{"formula": "Sc3NiSi3", "sg": "Pnma, orthorhombic", "xc": "r2SCAN", "avg. Bader vol. (Sc) [Å3]": 11.4, "avg. Bader vol. (Ni) [Å3]": 16.4, "avg. Bader vol. (Si) [Å3]": 21.7}
{"formula": "CeAmS3", "sg": "Pnma, orthorhombic", "xc": "r2SCAN", "V/N [A^3/atom]": 23.3}
{"formula": "NiPt5", "sg": "P-62m, hexagonal", "xc": "r2SCAN", "unscreened intraband plasma energy [eV]": 5.59, "minimum unscreened plasma energy over polarizations [eV]": 4.71, "Q_LSP (−ε′/ε″) at 633 nm": 0.74, "total solar absorptance of an opaque surface [%]": 26, "visible light transmission (VLT) through a 10 nm film [%]": 21, "hyperbolic bandwidth [eV]": 0.00}
{"formula": "Ti2Pd2GaBi", "sg": "I-42d, tetragonal", "xc": "r2SCAN", "energy separation between the two highest valence bands [eV]": 0.00}
{"formula": "Tm4Zr3O12", "sg": "P-1, triclinic", "xc": "r2SCAN shifted to the HSE06 gap", "n (λ = 589 nm, E at 43° to c)": 1.99, "index of refraction at 37° to the b-axis for a wavelength of 589 nm": 2.02, "n (λ = 589 nm, E at 51° to c)": 2.04}
{"formula": "Y6PdBi2", "sg": "P-62m", "xc": "r2SCAN+rVV10", "log-log slope of magnetic moment versus volume": 0.35, "modulus of hydrostatic compression [GPa]": 63.1}
{"formula": "Ba3Ir2NbO9", "sg": "P63/mmc, hexagonal", "xc": "r2SCAN", "electron effective mass in the ab plane [m₀]": 6.9, "electron m* (∥ c) [m₀]": 2.7}
{"formula": "FeCoPt", "sg": "Imm2", "xc": "r2SCAN", "V/N [A^3/atom]": 13.0}
{"formula": "C12H9BBr6MoN4O2", "sg": "P-1", "xc": "r2SCAN+rVV10", "mean Bader charge on bromine atoms [e]": 0.04}
{"formula": "ZrCuP", "sg": "P4/nmm, tetragonal", "xc": "r2SCAN", "ρ × λ (worst axis) [×10⁻¹⁶ Ω m²]": 30.8}
{"formula": "SrLa2Te3", "sg": "Immm", "xc": "r2SCAN+rVV10", "ratio of absorption cross-section to particle volume for a small sphere suspended in water at wavelengths of 400 to 700 nm [μm²/μm³]": 11, "ratio of absorption cross-section to particle volume for a small sphere suspended in water at wavelengths of 700 to 1350 nm [μm²/μm³]": 24}
{"formula": "BaZnAl", "sg": "Cmcm", "xc": "r2SCAN+rVV10", "remark": "elastically unstable", "elastic constant C11 [GPa]": 69.1, "elastic constant C12 [GPa]": 3.6, "elastic constant C13 [GPa]": -6.5, "elastic constant C22 [GPa]": 15.9, "elastic constant C23 [GPa]": 10.2, "elastic constant C33 [GPa]": 72.8}
{"formula": "ScHfNi2", "sg": "Fm-3m, cubic", "xc": "r2SCAN", "ΔE_f [eV per atom]": -0.43}
{"formula": "Sc2Pd5Pt", "sg": "Pbam, orthorhombic", "xc": "r2SCAN", "unscreened intraband plasma energy [eV]": 4.52, "minimum unscreened plasma energy over polarizations [eV]": 4.25, "lowest plasmon energy [eV]": 9.04, "total solar absorptance of an opaque surface [%]": 45, "visible light transmission (VLT) through a 10 nm film [%]": 11, "hyperbolic bandwidth [eV]": 0.00}
{"formula": "Ba2PbTe3", "sg": "Immm, orthorhombic", "xc": "r2SCAN+rVV10", "convex hull distance ΔE_hull [meV atom⁻¹]": 32, "atomization energy per atom [eV per atom]": 4.05, "density ρ [g cm⁻³]": 5.95, "formation enthalpy with spin-orbit coupling [eV per atom]": -1.502}
{"formula": "Cs2NaLuBi2", "sg": "Ibam, orthorhombic", "xc": "r2SCAN shifted to the HSE06 gap+SOC", "zero-frequency electronic refractive index": 2.67, "electronic dielectric constant": 7.12, "real refractive index (589 nm)": 3.60, "long-wavelength birefringence": 0.175, "refractive-index anisotropy at 589 nm": 0.486, "photon energy at which the direct absorption coefficient reaches 1 μm⁻¹ [eV]": 1.68}
{"formula": "Ti3Rh2Au", "sg": "P4/mmm", "xc": "r2SCAN", "interband imaginary permittivity ε″ at 0.5 eV": 78, "interband imaginary permittivity ε″ at 0.75 eV": 66, "interband imaginary permittivity ε″ at 1 eV": 42, "interband imaginary permittivity ε″ at 1.25 eV": 37, "interband imaginary permittivity ε″ at 1.5 eV": 29, "interband imaginary permittivity ε″ at 2 eV": 16}
{"formula": "Li4CoIrO6", "sg": "C2, monoclinic", "xc": "HSE06", "largest sphere-integrated Ir moment magnitude [Bohr magnetons]": 0.90, "largest sphere-integrated O moment magnitude [Bohr magnetons]": 0.18}
{"formula": "Ag2As2O7", "sg": "C2/c", "xc": "r2SCAN", "convex hull distance ΔE_hull [meV atom⁻¹]": 48, "atomization energy per atom [eV per atom]": 3.71, "density ρ [g cm⁻³]": 4.98}
{"formula": "Rh4Ge3Si", "sg": "Pm, monoclinic", "xc": "r2SCAN", "real part of the dielectric function at 633 nm": 17, "absorptive part ε_2 of the complex permittivity for 633 nm light": 18}
{"formula": "BaAl2O4", "sg": "Ama2", "xc": "r2SCAN shifted to the HSE06 gap", "photon energy at which the direct absorption coefficient reaches 1 μm⁻¹ [eV]": 6.53, "calculated absorption onset energy minus bandgap [eV]": 0.96, "photon energy at which the direct absorption coefficient reaches 10 μm⁻¹ [eV]": 7.16, "optical absorption coefficient for vertical transitions at a wavelength of 589 nm [per μm]": 0.00, "maximum theoretical PV efficiency for a 0.5-micrometer-thick absorber (direct absorption only) [%]": 0.0}
{"formula": "Ba3Ag4", "sg": "C2/m, monoclinic", "xc": "r2SCAN", "V/N [A^3/atom]": 33.7}
{"formula": "Ba3SrIn2", "sg": "Pmc21, orthorhombic", "xc": "r2SCAN", "V/N [A^3/atom]": 43.3}
{"formula": "C7H16ClNO4", "sg": "P21, monoclinic", "xc": "r2SCAN+rVV10", "rate of change of the band gap with pressure [meV/GPa]": 87.1, "calculated dE_g/d ln V [eV]": -1.56, "calculated logarithmic volume derivative of the minimum direct bandgap [eV]": -1.29, "modulus of hydrostatic compression [GPa]": 17.9}